formula & theory & shortest bond from adsorbate C to surface Ru [Å] & longest C-C bond length within the adsorbate [Å] \\
\hline
cyclic C(C(C)$_2$)CHCHC(CH$_2$)CHCH adsorbed on Ru(0001) & rev-vdW-DF2 & 1.99 & 1.50 \\